With MS1, we obtain for Hf<sub>3</sub>Ta<sub>2</sub>C<sub>5</sub> [C2/m] a near-Fermi-level density of states (DOS, window half-width ≈ 0.4 eV) of 0.250 states/eV per atom.
Calculations on the (101) surface plane of EuZnSbF [P4/nmm] (7.7 Å film) with HSE06 hybrid DFT yield a largest local magnetic moment (spin contribution) of 6.876 μB.
Calculations on the (100) surface plane of SrCa<sub>2</sub>Zn<sub>2</sub> [I4/mmm] (4.9 Å film) with DFT (PBEsol) yield a work function of 2.35 eV.
Calculations on HfTiNi<sub>2</sub>Si<sub>2</sub> [Amm2] with r²SCAN+rVV10 yield a near-Fermi-level density of states (DOS, window half-width ≈ 0.4 eV) of 0.595 states/eV per atom.
Calculations on ordered Cd<sub>0.5</sub>Zn<sub>0.5</sub>O [Cmmm] with DD-r²SCANH yield a calculated width of the largest electronic gap close to E<sub>F</sub> of 1.918 eV and a calculated energy of the lowest unoccupied state relative to the highest occupied state of 1.918 eV.
With EAM (force field), we obtain for WPt12 [Im-3] a lowest zone-center optical phonon frequency (negative if imaginary) of 54.39 cm^-1.
With DFT (PBEsol), we obtain for YSc<sub>2</sub>GaN<sub>4</sub> [R3m] a calculated width of the largest electronic gap close to E<sub>F</sub> of 0.247 eV and a calculated energy of the lowest unoccupied state relative to the highest occupied state of 0.247 eV.
Calculations on Ga<sub>6</sub>AlInAs<sub>6</sub>Sb<sub>2</sub> [Pm] with r2SCAN meta-GGA yield a theoretical density of 5.221 g cm⁻³, a mean distance to the closest neighbouring atom of 2.478 Å, a lattice constant a of 7.147 Å, a length of lattice vector b of 4.130 Å, a c of 13.71 Å and a cell angle beta (conventional cell) of 100.0 °.
With SCAN+rVV10, we obtain for the (010) surface plane of Sc<sub>4</sub>CoSb [C2/c] (12.2 Å film) a work function of 3.49 eV.
With HSEsol, we obtain for a substitutional Ge impurity at the Al site (Ge<sub>Al</sub>) (next to 6 Al, 4 Co, 2 Ni and 2 Ru) in Ru<sub>2</sub>Co<sub>3</sub>NiAl<sub>6</sub> [Pmmm] (1 in 12) a near-Fermi-level density of states (DOS, window half-width ≈ 0.4 eV) of 0.208 states/eV per atom.
With WC, we obtain for a sheet of CaMnCl6 a CBM depth below vacuum of 5.83 eV.
With SevenNet-l3i5 (machine-learned potential), we obtain for the (110) surface plane of Ca<sub>3</sub>Y [P4/nmm] (8.0 Å film) a surface energy γ of 0.33 J/m².